At the r2SCAN+D3(BJ) level, WMo3S6Se2 [Pmm2] (+3.6% shear strain between [100] and [001]) shows a computed minimum vertical band gap of 1.405 eV.